Formula & Symmetry & System & Method & Remark & Result \\
\hline
one helium atom introduced into the amorphous W$_{2}$N structure & - & in one cell, at the highest saddle of the easiest endless path, with nearby atoms W 1.85, W 2.04, N 2.27 Å away, without zero-point energy & r2SCAN & not checked against measurements; for H in metallic glasses such barriers are mostly above the measured ones; a learned potential made the glass & activation energy of permeation (per atom, from He gas) 4.01 eV; activation energy of diffusion 2.83 eV \\
Al(CH$_{3}$)$_{2}$F adsorbed on the Pt(111) surface & - & - & RPBE//rev-vdW-DF2 & the same calculation in rev-vdW-DF2 missed its lab check; a bond is so stretched that an adsorbate may be little more than its pieces & adsorption energy (negative if bound) -1.09 eV; formation energy (against Al(s), CH4(g), HF(g) and H2(g)) -1.06 eV \\
GeSe with an amorphous structure & - & reaction Ge-Ge + HF → Ge-F + H-Ge of one molecule with one Ge-Ge bond, lowest found in a search over such bonds & r2SCAN on r2SCAN+rVV10 geometries & the same calculation in r2SCAN+rVV10 missed its lab check on reaction energies; a learned potential made the glass & reaction energy (from the free gas and the empty glass, negative if favourable) -0.13 eV \\
4H-SiC & P6$_{3}$mc & O-vacancy pair (O$_\text{i}$–V$_\text{Si}$), on the hexagonal site of Si, net spin 0 μB at charge 0 and 1 μB at charge -1 & HSE06 & the same atoms are lower as another defect; the spin is unsure; may be a broken-symmetry spin state & transition level above valence band (0/-1) 2.02 eV; transition level below conduction band (0/-1) 1.12 eV \\
amorphous indium zinc oxide with an atomic In:Zn ratio of 1:2 & - & In atom (bonded to 5 O; 3.37 Å from the defect) at interstitial H (charge +1; as a hydroxyl; nearest metals Zn at 2.5 Å, Zn at 2.5 Å, Zn at 2.7 Å, Zn at 2.7 Å and In at 2.8 Å) & HSE06 on r2SCAN geometries & such values missed their lab check, which had only other elements; a learned potential made the glass & quadrupole coupling C_Q of ¹¹⁵In 254 MHz \\
MgAl$_{2}$O$_{4}$ & Fd-3m & spinel structure, in tension along [100], other stresses relaxed & r2SCAN & - & transverse strain (perpendicular to the load and to [010], at 15% tensile strain) -4.0 % \\
nitrogen substituting for carbon with added hydrogen close to the interface of SiO$_{2}$ with the (0001) and (000-1) faces of 4H-SiC & - & 3.9 Å into the 4H-SiC from interface 1, the Si face, (0001), of 4H-SiC against SiO2 & TASK & one site in one model; a metastable level in HSE06; the passivant doesn't stay bonded at the defect; the same calculation in HSE06 missed its lab check & transition level above valence band of 4H-SiC (+1/0) 0.25 eV \\
the reaction NbI5* → NbI4* + I* on Si-terminated NbSi2(10-12) precovered with 7.8 Cl per nm² & - & 1.53 nm² cell & harmonic transition-state theory on optB88-vdW//rev-vdW-DF2 & the same calculation in rev-vdW-DF2 missed its lab check on clean surfaces' barriers; the surface itself rearranges; the layer rearranges into a lower form than its reference; an adsorbed state may be short-lived; it may split as it lands; the layer has a lower arrangement that the search missed; counts from the reactant's rearranged layer; the top may be too high, as its layer is in a higher form than the reactant's; no saddle, as the path falls straight to the products; may be too fast, as any rise to the separated fragments isn't counted & log10 of the forward rate constant in s⁻¹ (200 °C) 11.6; log10 of the forward rate constant in s⁻¹ (300 °C) 11.8; log10 of the forward rate constant in s⁻¹ (400 °C) 11.9 \\
the reaction CH3OH* → CH3O* + H* on Rh(211) precovered with 9.4 CO per nm² & - & 1.07 nm² cell & r2SCAN+rVV10//rev-vdW-DF2 & not checked against measurements; the slab's lower magnetic state isn't used & reaction energy (each species adsorbed separately) 0.23 eV \\
CdTe (F-43m) with Cl on 1.56% of the Te sites (2.3×10²⁰ cm⁻³) & - & periodic array of neutral dopants, at the undoped r2SCAN+rVV10 lattice, no spin-orbit coupling & LAK on r2SCAN geometries & the same calculation in HSE06 missed its lab check & Fermi level above the valence band edge 2.020 eV; rise of the absorption edge 0.683 eV; optical effective mass of the electrons 0.300 m_e; unscreened plasma energy 1.02 eV \\
reaction Al(C2H5)3* → Al(C2H5)2* + C2H5* on Al-terminated RuAl(100) precovered with 1.9 chd per nm² & - & 1.61 nm² cell, chd: 1,3-cyclohexadiene & r2SCAN+rVV10//rev-vdW-DF2 & the same calculation in rev-vdW-DF2 missed its lab check on clean surfaces' barriers; the barrier may be too high, as the path starts above the reactants' lowest state; the clean surface's cell may differ in width & energy of the transition state less that on the clean surface, both relative to the gas 0.37 eV \\
NbAl$_{3}$ & I4/mmm & vacancy-assisted In migration, on Al's site, paired with a vacancy of Al & RPBE on r2SCAN geometries & the same calculation in r2SCAN missed its lab check & activation energy of diffusion at a fixed vacancy concentration 0.72 eV \\
amorphous gallium zinc oxide with an atomic Ga:Zn ratio of 1:1 & - & Ga atom (bonded to 4 O; 3.79 Å from the defect) at an O vacancy (charge 0; the missing O was bonded to 1 Ga and 2 Zn; nearest metals Ga at 1.5 Å, Zn at 1.6 Å, Zn at 1.8 Å, Zn at 2.9 Å and Zn at 3.8 Å) & HSE06 on r2SCAN geometries & such values missed their lab check; a learned potential made the glass & quadrupole coupling C_Q of ⁷¹Ga 15.8 MHz \\
a shorted capacitor of tetragonal (P4mm) BaTiO3 (001) on SrO-ended SrRuO3(001) and under Pd(001) & - & 17 cation planes thick, ending in TiO2, cubic perovskite SrRuO3 and fcc Pd strained to fit the film, abrupt single-domain model, polarized away from the top interface & PBEsol on r2SCAN+rVV10 geometries & not checked against measurements; sensitive to spin; a band edge is near the Fermi level in r2SCAN+rVV10, so carriers may spill into the film & out-of-plane electric field in the film (negative if it opposes the polarization) -1.2 MV/cm \\
In2O3 (Ia-3) with Nb on 1.56% of the In sites (4.8×10²⁰ cm⁻³) & - & periodic array of neutral dopants, site beside 6 O, at the undoped r2SCAN lattice, site symmetry 2 & r2SCAN & not checked against measurements & change from spin-orbit coupling in the Fermi level's depth in the band (undoped host with as many electrons in rigid bands) -0.001 eV \\
CaF2 & Fm-3m & Na on Ca's site next to O on F's site, charge +2, atom: O with 3 F at 1.43 to 1.77 Å and 1 Na at 2.27 Å, part of the defect & r2SCAN & HSE06 may give another structure & Bader charge of O (ground state) 0.22 e \\
amorphous indium zinc oxide with an atomic In:Zn ratio of 1:5 & - & O atom (bonded to 4 Zn; 3.90 Å from the defect) at interstitial H (charge +1; as a hydroxyl; nearest metals Zn at 2.3 Å, Zn at 2.4 Å, Zn at 2.5 Å, Zn at 2.5 Å and Zn at 2.8 Å) & LAK on r2SCAN geometries & such values missed their lab check; a learned potential made the glass & quadrupole coupling C_Q of ¹⁷O -2.01 MHz \\
polar Pca2₁ phase of ZrO$_{2}$ with 3.12 cat.% Ge and 3.12 cat.% Ti & - & stress-free, one quasi-random Zr30GeTiO64 cell, uniform polarization reversal through the tetragonal structure & r2SCAN & not checked against measurements & switching barrier 24.7 meV per formula unit; energy of the reversed state relative to the start, with the dopants left in place 5.1 meV per formula unit; spontaneous polarization (half the charge switched along c) 45.1 μC/cm² \\
C54-TiSi$_{2}$(131), Si/Ti termination, with C in a subsurface interstitial site & - & axes a < b < c, 1.4 C atoms/nm², most stable site 2.15 to 4.3 Å deep & rev-vdW-DF2 & this method missed its lab check on pure metals & absorption energy (C taken from gaseous CH4 minus 2 H2, negative if exothermic) 2.76 eV; energy relative to C on the surface 1.04 eV \\
N vacancy with added OH near the interface of Al2O3 on GaN(0001) & - & 1.5 Å into the GaN from interface 1, the Ga face, (0001), of GaN against Al2O3 & HISS & one site in one model; the passivant doesn't stay bonded at the defect; not checked against measurements & binding energy (positive if bound) relative to a free OH radical (charge 0 before and after) 5.06 eV; binding energy (positive if bound) relative to a free OH radical (Fermi level at the CBM of GaN) 4.24 eV \\
ordered Hf$_{0.5}$Zr$_{0.5}$O$_{2}$ & Pc & Y-Y pair (Y$_\text{Zr}$–Y$_\text{Zr}$), polar orthorhombic phase, Hf and Zr in alternate (001) planes, charge 0, atom: O with 1 Hf at 1.99 Å and 2 Y at 2.11 to 2.21 Å, 2.1 Å from the defect & r2SCAN & - & Bader charge of O (ground state) -1.35 e; change in the Bader charge of O (from the perfect crystal) -0.03 e \\
single Pd atom adsorbed on the bare (-111) surface of monoclinic ZrO$_{2}$ & - & - & transition-state theory on HSE06//r2SCAN+rVV10 with r2SCAN+rVV10's prefactor & the same calculation in r2SCAN+rVV10 missed its lab check on barriers & rate per path of hopping in the easiest direction (25 °C) 820000 s⁻¹; rate per path of hopping in the easiest direction (100 °C) 1.8e+07 s⁻¹; rate per path of hopping in the easiest direction (250 °C) 5.8e+08 s⁻¹; rate per path of hopping in the easiest direction (400 °C) 4.1e+09 s⁻¹ \\
BN & - & lattice B atom given an initial recoil energy, hexagonal BN structure, bonded to 3 N, 192-atom cell at 0 K, at r2SCAN+rVV10's lattice, kicked along [0.37 -1 0.63 0.62], 58° from pointing at a bonded neighbour, on a line that passes 0.6 Å from the N atom 4.1 Å ahead, one trajectory after a recoil of 39.1 eV & r2SCAN molecular dynamics & - & distance of the struck atom from its site (at 2.13 fs) 0.55 Å; distance of the struck atom from its site (at 2.99 fs) 0.77 Å; distance of the struck atom from its site (at 4.8 fs) 1.19 Å; distance of the struck atom from its site (at 6.71 fs) 1.62 Å; distance of the struck atom from its site (at 10.36 fs) 2.37 Å; distance of the struck atom from its site (at 14.99 fs) 3.20 Å \\
α-quartz SiO2 & P3221 & Ge on Si's site next to interstitial Na, charge 0, spin 1/2, about C1 symmetry, nucleus: Si with 4 O at 1.60 to 1.63 Å, 3.06 Å from the atom with the most spin & DD-PBE0 on HSE06 geometries & this charge is never the stable one & net spin on the atom (in its Voronoi cell) 0.000 electrons \\
Ni$_{2}$Al$_{3}$ & P-3m1 & vacancy-assisted Zr migration, on Ni's site, paired with a vacancy of Ni & RPBE on r2SCAN geometries & not checked against measurements; a lower resting form in this method isn't counted; the host rearranges differently round the pair and the lone vacancy; in the lowest pair an atom of Al has filled the Ni vacancy and left its own site empty & solute-vacancy binding energy (positive if they attract) 0.36 eV \\
underdense amorphous InGaZnO$_{4}$ of density 4.75 g/cm³ & - & Zn atom (neighbours O at 1.94, 1.97 and 2.10 Å; nearest metal Ga at 2.76 Å; 4.22 Å from the defect) at an O vacancy holding one H (charge 0; as H on metal; the missing O was bonded to 3 In; nearest metals In at 2.2 Å, In at 2.3 Å, In at 2.4 Å, Zn at 3.2 Å and In at 3.7 Å) & r2SCAN & a learned potential made the glass; it may ionize in a larger cell; this form is never the stable one in HSE06 & net s spin on the atom (in its PAW sphere) 0.104 electrons; net p spin on the atom (in its PAW sphere) 0.068 electrons; net d spin on the atom (in its PAW sphere) -0.006 electrons \\
gaseous Fe(dmbd)(CO)3⁻ & - & doublet, rearranged, anion of: tricarbonyl(2,3-dimethylbutadiene)iron & ωB97X-D3(BJ) & - & zero-point energy 4.566 eV \\
a single Pt adatom at an A step (with a square microfacet) of Os(0001) & - & - & transition-state theory on RPBE with r2SCAN+rVV10's prefactor & the same calculation in r2SCAN+rVV10 missed its lab check on barriers & rate per path of hopping along the step's foot (25 °C) 0.011 s⁻¹; rate per path of hopping along the step's foot (100 °C) 9.3 s⁻¹; rate per path of hopping along the step's foot (250 °C) 21000 s⁻¹; rate per path of hopping along the step's foot (400 °C) 1.5e+06 s⁻¹ \\
monoclinic HfO2 & P21/c & C on O's site next to Ti on Hf's site, charge +1, spin 1/2, on the O site with 3 Hf at a mean 2.08 Å, about C1 symmetry, nucleus: Ti with 1 C at 1.96 Å and 6 O at 1.99 to 2.23 Å, part of the defect, 1.96 Å from the atom with the most spin & PBEsol on HSE06 geometries & not checked against measurements; this charge is never the stable one & quadrupole coupling eQVzz/h of ⁴⁷Ti -32.6 MHz \\
Ta & Im-3m & vacancy-assisted Rh migration, on Ta's site, paired with a vacancy of Ta & PBEsol on r2SCAN geometries & not checked against measurements & migration barrier (in all three dimensions) 1.73 eV; top of the highest hop in which the guest moves (above the lowest guest-vacancy pair) 1.73 eV; solute-vacancy binding energy (positive if they attract) 0.30 eV \\
a-In–Ga–Zn–O with cation ratio In:Ga:Zn = 1:1:2 & - & Ga atom (bonded to 4 O; 3.51 Å from the defect) at an O vacancy holding one H (charge -1; as H on metal; the missing O was bonded to 1 In, 1 Ga and 2 Zn; nearest metals In at 1.7 Å, Zn at 2.1 Å, Zn at 2.2 Å, Ga at 2.6 Å and Ga at 3.5 Å) & LAK on r2SCAN geometries & such values missed their lab check; a learned potential made the glass; metals trap two of the electrons, and in HSE06 such forms are almost never as stable as charge +1 & quadrupole coupling C_Q of ⁷¹Ga 25.0 MHz \\
adsorbate-free TiN(100) & - & ordered monolayer of the phosphonic acid C11H23O3P (R-PO(OH)2 → RPO3H* + ½ H2, R = undec-10-enyl), 3.2 molecules per nm², 2 per cell & optB88-vdW on rev-vdW-DF2 geometries & not checked against measurements & reaction energy per molecule (from the uncoated surface and the gas, negative if favourable) -4.31 eV \\